MN12-L gives a neutral Sr vacancy (site 2 of 2) in Sr3TiAl2O9 in P-3m1 (45-atom cell) a DOS within ~0.4 eV of E_F of 0.588 states/eV per atom.